Simulation summary

Task: estimate the r2SCAN meta-GGA result for A15 trimolybdenum silicide [Pm-3n].
Answer: crystal cohesive energy 5.71 eV per atom

Task: estimate the r2SCAN+rVV10 result for Nb3Ir [Pm-3n].
Answer: crystal cohesive energy 7.46 eV per atom

Q: What does r2SCAN meta-GGA give for tetragonal AuI (gold monoiodide) [P42/ncm]?
A: The crystal cohesive energy is 2.41 eV per atom.
Experimentally, it has a cohesive energy of 501 kJ/mol, or 2.6 eV per atom (heats of formation).

Task: estimate the r2SCAN meta-GGA result for monoclinic KSb [P21/c].
Answer: crystal cohesive energy 2.28 eV per atom